First-principles data

We ran r²SCAN on an In atom (bonded to 6 O; 3.75 Å from the defect) at an O vacancy (charge 0; the missing O was bonded to 3 In and 2 Zn; nearest metals In at 1.5 Å, In at 2.3 Å, In at 2.4 Å, Zn at 2.4 Å and Zn at 2.5 Å) in amorphous In-Ga-Zn oxide (In:Ga:Zn = 4:1:1) (remark: not checked against measurements; a learned potential made the glass; with the core hole its sign may differ) and found that its In 1s binding energy shift without final-state effects, relative to the In average in the defect-free film is -0.23 eV and its change in the atom's initial-state In 1s binding energy on introducing the defect is -0.06 eV.
When a Zn atom (bonded to 4 O; to 5 O without the defect; 3.81 Å from the defect) at an O vacancy with one H 2.1 Å away (charge -1; as H on metal; the missing O was bonded to 2 In, 1 Ga and 1 Zn; the metals nearest to the vacant site are In at 1.3 Å, In at 2.1 Å, Ga at 2.3 Å, Zn at 2.7 Å and Ga at 3.4 Å) in amorphous InGaZnO4 (cooled at 3 K/ps) is calculated with r²SCAN (remark: such values missed their lab check; a learned potential made the glass; metals trap two of the electrons, and in HSE06 such forms are almost never as stable as charge +1), the zinc-67 quadrupolar coupling C_Q is -23.4 MHz and the η (EFG) is 0.63.
When an extra O atom in amorphous NbN (in one cell, at the most stable site, with nearby atoms Nb 2.16, Nb 2.20, Nb 2.25, Nb 2.33 Å away, without zero-point energy) is calculated with r²SCAN (remark: not checked against measurements; a learned potential made the glass), the E_sol (most stable site, per atom, vs. triplet O2 gas) is -4.23 eV.
We ran RPBE on r2SCAN geometries on vacancy-mediated hafnium diffusion in hexagonal pentatitanium trisilicide (Ti5Si3) (P6_3/mcm, hexagonal) (substituting for Ti, as a complex with a vacant Ti site) (remark: not checked against measurements; a structure wasn't relaxed in its final electronic state) and found that its solute–vacancy binding enthalpy at 0 K (positive when the pair is bound) is 0.02 eV.
We ran rev-vdW-DF2 on the band of the antisymmetric Mo-C stretch of C bonded to Mo and O (the lower in wavenumber of 2 such; 2 modes per cell) at the reacting site after the step Mo(CO)6 → Mo(CO)5* + CO on hydroxylated monoclinic HfO2(-111), with 2.3 terminal OH and 2.3 bridging OH per nm² (1.3 nm² cell) (remark: not checked against measurements; the product may have lower forms) and found that its absolute IR intensity A per cell (E-field perpendicular to the surface) is 1.2 km/mol.
When a Ga atom (bonded to 4 O; 3.94 Å from the defect) at interstitial H (charge +1; as a hydroxyl; nearest metals Ga at 2.5 Å, Ga at 2.6 Å, Ga at 2.7 Å, Zn at 2.9 Å and Ga at 2.9 Å) in amorphous Ga-Zn mixed oxide with a molar Ga-to-Zn ratio of 2:1 is calculated with HSE06 on r2SCAN geometries (remark: such values missed their lab check; a learned potential made the glass; includes a lasting rearrangement of the glass), the C_Q(⁷¹Ga) is -9.0 MHz.
When a Zr atom (bonded to 6 O at 2.08 to 2.45 Å and 1 F at 2.16 Å; bonded to the added F; 1.8 Å into the orthorhombic Hf0.5Zr0.5O2 from the interface) at an O vacancy with added F (charge -1; 0.7 Å into the orthorhombic Hf0.5Zr0.5O2 from the interface) in a stack of Hf0.5Zr0.5O2 (orthorhombic, (100) orientation) on SiO2 (amorphous) is calculated with r2SCAN ΔSCF on HSE06 geometries (remark: atoms' shifts narrowly missed their lab check; one small model of the interface; the alloy is an ordered stand-in), the Zr 3d CLS vs. the same atom with the defect absent is -1.83 eV.
We ran r²SCAN on iron replacing silicon at the Shockley partial of 90° character in cubic silicon (Si) (Fd-3m, cubic) (Burgers vector 1/6⟨112⟩, line along ⟨110⟩, glide plane (111), core structure: glide set, with the single-period reconstruction, one defect per 15.4 Å of line) (remark: this method missed its lab check) and found that its defect–dislocation binding energy at midgap EF, q = 0 at the core and q = -1 in the bulk, positive for attraction is 1.36 eV, its defect–dislocation binding energy for q = 0, positive for attraction is 1.41 eV and its defect–dislocation binding energy for q = -1, positive for attraction is 1.28 eV.
When the dissociative attachment process e + C2F5CH=CH2 → F⁻ + CH2CHCF2CF2 in the gas phase (parent molecule: 3,3,4,4,4-pentafluoro-1-butene) is calculated with CCSD(T)//ωB97X-D3(BJ) (remark: not checked against measurements), the thermodynamic threshold (T = 0 K) is 2.04 eV.
We ran optB88-vdW//rev-vdW-DF2 on EtCp adsorbed on Al-terminated Ni2Al3(10-11) (remark: the same calculation in rev-vdW-DF2 missed its lab check) and found that its formation energy relative to CH4(g) and H2(g) is 5.18 eV.
When the removal of one surface atom as H2O(g) on HBr/α-Al2O3(1-102) adsorption system (4.1 molecules nm⁻², initially clean surface) (1.22 nm² slab cell) is calculated with r2SCAN+rVV10 (remark: not checked against measurements; an upper bound), the ΔE_removal at the most favorable site found, with any ligands drawn from the surface is 3.35 eV.
We ran RPBE on Mg transport along the (10-11)/[1-210] symmetric tilt grain boundary in hexagonal close-packed Ru (remark: the same calculation in r2SCAN missed its lab check) and found that its Q ∥ [1-210] (incl. any defect formation) is 3.33 eV, its Q ∥ [10-1-2] (incl. any defect formation) is 3.97 eV, its activation energy difference relative to bulk diffusion, along the easiest direction is -1.21 eV and its difference between grain-boundary and bulk activation energies plus segregation energy (lowest-barrier direction) is -1.51 eV.
When the reaction Sn-O + HBr → Sn-Br + H-O of one molecule with one Sn-O bond in SnO2 glass (site-averaged over 3 representative bonds) is calculated with rev-vdW-DF2 on r2SCAN+rVV10 geometries (remark: the same calculation in r2SCAN+rVV10 missed its lab check on reaction energies; a learned potential made the glass; the search is unsure in glasses with a metal; many such bonds gave no path; at some sites it includes a lasting rearrangement of the glass), the ΔE_rxn (vs. free molecule + empty glass, negative = favourable) is 2.60 eV.
When a lead atom occupying a magnesium lattice site in cubic Mg3CdTe4 (P-43m, cubic) (ordered alloy) is calculated with r2SCAN+rVV10, the N_unpaired (q = +2) is 0.0, the N_unpaired (q = +1) is 1, the N_unpaired (q = 0) is 0.0 and the m_loc(Pb), q = +1, PAW-sphere projection is 0.08 Bohr magnetons.
We ran harmonic transition-state theory on optB88-vdW//rev-vdW-DF2 on the reaction AlH(CH3)2* → Al(CH3)2* + H* on Al/Sc-terminated Al3Sc(111) precovered with 5.2 I per nm² (1.16 nm² cell) (remark: the same calculation in rev-vdW-DF2 missed its lab check on clean surfaces' barriers; an adsorbed state may be short-lived) and found that its log10 of the rate constant of the forward reaction in s⁻¹ at 200 °C is 11.7, its log10 of the rate constant of the forward reaction in s⁻¹ at 300 °C is 11.9 and its log10 of the rate constant of the forward reaction in s⁻¹ at 400 °C is 12.0.
We ran r²SCAN on a cadmium atom occupying a gallium lattice site next to a zinc atom occupying a gallium lattice site in gallium nitride (GaN) (minimum-energy configuration at every charge state) (remark: not checked against measurements) and found that its lowest principal value of the force dipole tensor at defect charge q = -1, Fermi level at the top of the valence band (positive when it dilates the crystal) is 6.4 eV, its intermediate principal component of the defect elastic dipole in charge state -1, Fermi energy at the valence-band maximum, positive for a defect that expands the host is 12.8 eV and its P1 in the -1 charge state for EF = Ev (elastic dipole principal values ordered P1 ≥ P2 ≥ P3, positive for dilatation of the crystal) is 16.1 eV.